DFT results

Task: estimate the HSE06 on r2SCAN geometries result for a Ga atom (bonded to 5 O; 3.45 Å from the defect) at an O vacancy holding one H (charge -1; as H on metal; the missing O was bonded to 2 Ga and 1 Zn; nearest metals In at 2.0 Å, In at 2.1 Å, In at 2.4 Å, Ga at 2.8 Å and Ga at 3.5 Å) in amorphous InGaZnO4 (remark: such values missed their lab check; a learned potential made the glass; it may ionize in a larger cell; metals trap two of the electrons, and in HSE06 such forms are almost never as stable as charge +1).
Answer: ⁷¹Ga QCC (C_Q) -13.8 MHz

Q: What does HSE06 on r2SCAN geometries give for a Ga atom (bonded to 4 O; 3.26 Å from the defect) at interstitial H (charge -1; as a hydroxyl; nearest metals Zn at 2.4 Å, In at 2.5 Å, In at 2.5 Å, In at 2.6 Å and In at 2.9 Å) in amorphous In-Ga-Zn-O (In:Ga:Zn = 2:3:1) (remark: such values missed their lab check; a learned potential made the glass; metals trap two of the electrons, and in HSE06 such forms are almost never as stable as charge +1; includes a lasting rearrangement of the glass; the sign means little, as η is near 1)?
A: The ⁷¹Ga QCC (C_Q) is -10.3 MHz.

Task: estimate the DFT-r2SCAN result for a Ga atom (bonded to 5 O; 3.25 Å from the defect) at interstitial H (charge -1; as H on metal; nearest metals Zn at 1.7 Å, Zn at 1.8 Å, Ga at 2.5 Å, Zn at 3.1 Å and Ga at 3.3 Å) in amorphous gallium zinc oxide with an atomic Ga:Zn ratio of 1:1 (remark: such values missed their lab check; a learned potential made the glass; usually not the lowest form at this charge).
Answer: ⁷¹Ga QCC (C_Q) -13.0 MHz and η_Q 0.72

Q: What does HSE06 on r2SCAN geometries give for a Ga atom (bonded to 4 O; 3.45 Å from the defect) at an O vacancy holding one H (charge +1; as H on metal; the missing O was bonded to 3 Ga; nearest metals Ga at 1.8 Å, Ga at 1.8 Å, Ga at 2.6 Å, Ga at 3.1 Å and Ga at 3.4 Å) in amorphous Ga2O3 (remark: such values missed their lab check; a learned potential made the glass)?
A: The ⁷¹Ga QCC (C_Q) is 15.9 MHz.

Task: estimate the LAK on r2SCAN geometries result for a Ga atom (bonded to 4 O at 1.83 to 1.91 Å) in amorphous In-Ga-Zn-O (In:Ga:Zn = 1:3:2) (sample 1, generated by quenching, no defect introduced) (remark: such values missed their lab check; a learned potential made the glass).
Answer: ⁷¹Ga QCC (C_Q) -15.4 MHz

Task: estimate the DFT-r2SCAN result for a Ga atom (bonded to 4 O; 3.00 Å from the defect) at interstitial H (charge +1; as a hydroxyl; nearest metals Ga at 2.4 Å, In at 2.7 Å, Ga at 3.0 Å, Ga at 3.0 Å and In at 3.1 Å) in amorphous indium gallium oxide with an atomic In:Ga ratio of 1:1 (remark: such values missed their lab check; a learned potential made the glass).
Answer: ⁷¹Ga QCC (C_Q) 19.2 MHz and η_Q 0.58